Simulation summary

r²SCAN predicts that Zn_i near the a-Al₂O₃/a-InGa₃Zn₂O₈ interface (4.8 Å into the amorphous Al2O3 from interface 2, bonded to 4 O at charge +2, Fermi level at the VBM of amorphous InGa3Zn2O8, against hcp Zn) (remark: one site in one model; not checked against measurements) has a formation energy (charge +2) of -4.20 eV.

GGA-PBEsol predicts that the band of the Ru-O stretch of OH bonded to Ru (mixed with the skeletal bend at C bonded to O and Ru; skeletal bend at Ru bonded to two C and three O; one mode per cell) at the reacting site after the step O-Ru(C5H5)(CO)2* + H2O → O-Ru(OH)(CO)2* + CpH (earlier: RuCpEt(CO)2 binds at O-H and loses Et as C2H6) on alpha-cristobalite SiO₂ (101) surface carrying 4.9 × 10¹⁴ single silanols/cm² (1.6 nm² surface cell) (remark: such values missed their lab check in r2SCAN+rVV10; the product may have lower forms; less sure, as it couples to atoms that were held) has a harmonic wavenumber of 499 cm-1.

HSE06 on r²SCAN+rVV10 geometries gives polar orthorhombic (Pca21) ZrO2 with Sr on 6.25% of the cation sites and Ta on 12.5% of the cation sites (stress-free, one quasi-random Zr26Ta4Sr2O64 cell, uniform polarization reversal with oxygen crossing the cation planes, through Pbcm) (remark: not checked against measurements) a switching barrier of 164.9 meV per formula unit.

RPBE-D3//r²SCAN+rVV10 gives OH adsorbed on GaN(10-10) whose surface Ga and N atoms each bind a single F and a single H, respectively (adsorbed without dissociation, 1.01/nm²) (remark: not checked against measurements; a bond of the surface opens) an adsorption energy (negative if bound) of -0.46 eV.

PBEsol on HSE06 geometries predicts that Cl on O's site next to F on O's site in alpha-Al2O3 (R-3c) (charge -1, spin 1/2, about C1 symmetry, nucleus: Al with 5 O at 1.83 to 2.14 Å, 2.48 Å from the atom with the most spin) (remark: this charge is never the stable one) has a quadrupole coupling eQVzz/h of ²⁷Al of -11.9 MHz and a net spin on the atom (in its Voronoi cell) of 0.143 electrons.

r²SCAN with HSE06 band edges gives the Fe interstitial (Feᵢ) in argutite (GeO₂) (remark: a lower state may be missing; a further charge may be stable; a charge may not be stable) a highest stable charge of 4 e.

HSE gives a Cr-for-Ti substitution (Cr_Ti) in tetragonal SrTiO₃ (I4/mcm) (charge 0, spin 1, about C1 symmetry, nucleus: O with 1 Cr at 1.80 Å, 1 Ti at 2.14 Å and 4 Sr at 2.71 to 2.80 Å, 1.8 Å from the atom with the most spin) (remark: some of the distortion may be the host's own) a net p spin on the atom (in its PAW sphere) of -0.024 electrons.

HSE06 ΔSCF on r²SCAN geometries gives a Zn atom (neighbours O at 1.97, 2.01 and 2.01 Å; H at 1.65 Å; nearest metal Zn at 2.57 Å; 1.65 Å from the defect) at an O vacancy holding one H (charge +1; as H on metal; the missing O was bonded to 1 In and 2 Zn; nearest metals Zn at 1.7 Å, Zn at 1.7 Å, Zn at 2.8 Å, In at 3.0 Å and In at 3.3 Å) in amorphous oxide with a metal composition of In:Ga:Zn = 1:1:4 (remark: not checked against measurements; a learned potential made the glass; includes a lasting rearrangement of the glass; without the cell's charged background, about 0.2 eV higher per unit of positive charge) a core-level Zn 2p binding-energy shift (relative to its element's mean in the defect-free film) of 0.22 eV.